Simulation summary

Q: What does r2SCAN give for As2 Ba2 La3 S3 in I4/mmm?
A: The net magnetization is 0.00 μB per atom.

Task: estimate the r2SCAN result for Ca1 Co2 Si2 in I4/mmm.
Answer: net magnetization 0.00 μB per atom

Q: What does HSE06+D3 give for Cl2 Th1 in P6_3/mmc?
A: The net magnetization is 0.00 μB per atom.

Q: What does r2SCAN give for RbHf2B6 in Pbcm?
A: The net magnetization is 0.00 μB per atom.

Task: estimate the r2SCAN result for Ga4 Zr1 in Cmmm.
Answer: net magnetization 0.00 μB per atom

Q: What does r2SCAN give for Nb1 Sn1 Ta14 in Cmmm?
A: The net magnetization is 0.00 μB per atom.

Q: What does r2SCAN give for Al1 Pd2 Si1 in P2_1?
A: The net magnetization is 0.00 μB per atom.

Q: What does r2SCAN give for K2 Te14 Zn13 in P-4m2?
A: The net magnetization is 0.00 μB per atom.

Q: What does r2SCAN give for Cs8 N22 O2 in P4_2cm?
A: The net magnetization is 0.00 μB per atom.

Q: What does r2SCAN give for Sn5O6 in P21?
A: The net magnetization is 0.00 μB per atom.

Q: What does HSE06 give for O3 Sc2 in Pna2_1?
A: The net magnetization is 0.00 μB per atom.

Q: What does HSE06 give for Hf2ZrO6 in P21/c?
A: The net magnetization is 0.00 μB per atom.

Q: What does r2SCAN give for NbAs in I41md?
A: The net magnetization is 0.00 μB per atom.

Task: estimate the r2SCAN+rVV10 result for Ba2TaAs3 in Pnma.
Answer: net magnetization 0.00 μB per atom

Q: What does r2SCAN+rVV10 give for Cl2 H6 Li3 O6 Sb1 in R-3m?
A: The net magnetization is 0.00 μB per atom.

Task: estimate the r2SCAN result for C1 Ca3 O5 in I4/mcm.
Answer: net magnetization 0.00 μB per atom

Q: What does r2SCAN give for Re9Al8Si10 in I4mm?
A: The net magnetization is 0.00 μB per atom.

Q: What does r2SCAN give for MgIr2Al in P4/mmm?
A: The net magnetization is 0.00 μB per atom.

Q: What does r2SCAN give for Cs1 Se9 Zr8 in P-6m2?
A: The net magnetization is 0.00 μB per atom.

Q: What does r2SCAN give for In1 Mo2 Ti1 in P4/nmm?
A: The net magnetization is 0.00 μB per atom.

Task: estimate the r2SCAN+U result for Hg1 Mn1 O12 Te3 in R-3.
Answer: net magnetization 0.00 μB per atom

Q: What does r2SCAN give for Nb20 S40 Sc2 Ta1 in P-1 (remark: the magnetic order is undecided)?
A: The net magnetization is 0.02 μB per atom.

Task: estimate the r2SCAN result for O7 Rb2 Sr1 Ta2 in I4/mmm.
Answer: net magnetization 0.00 μB per atom

Q: What does PBEsol give for CsZr3CoP2S2 in R-3m?
A: The net magnetization is 0.00 μB per atom.

Task: estimate the r2SCAN result for H7 Sb2 Si2 in P-1.
Answer: net magnetization 0.00 μB per atom

Q: What does r2SCAN give for Ca1 Mg7 Sc1 Sn1 in P4/nmm?
A: The net magnetization is 0.10 μB per atom.

Task: estimate the r2SCAN result for Sr3PdO4 in P2/m.
Answer: net magnetization 0.00 μB per atom

Task: estimate the r2SCAN+rVV10 result for BaSr(TeO3)2 in P21.
Answer: net magnetization 0.00 μB per atom

Q: What does r2SCAN+rVV10 give for Ga2HfTeSe3 in P3m1?
A: The net magnetization is 0.00 μB per atom.

Task: estimate the r2SCAN result for C2 Ga1 Si1 V4 in P-6m2.
Answer: net magnetization 0.00 μB per atom

Q: What does r2SCAN give for Mg15Hf16WN32 in Pmm2?
A: The net magnetization is 0.02 μB per atom.

Q: What does r2SCANh give for B1 Bi4 Ge5 H1 O17 in P1?
A: The net magnetization is 0.00 μB per atom.